First-principles data

A Co substitutional on Cu in tetragonal CuZrP₂ in P4/nmm (1-in-8 replacement) was studied in r2SCAN, where its density of states within about 0.4 eV of the Fermi level equals 0.275 states/eV per atom.